Simulation summary

Ag2BaTe2 (No. 164) was studied in WC, where its lowest zone-centre optic mode frequency (negative when imaginary) equals 33.16 cm-1.

zinc-blende AlP (F-43m) (+1% uniaxial strain along [110]) was studied in r2SCAN meta-GGA (remark: without LO-TO splitting), where its top zone-centre optical mode equals 440 cm-1. When unstrained AlP (zincblende, F-43m) is measured, the zone-centre TO phonon is 54.5 meV, or 440 cm⁻¹.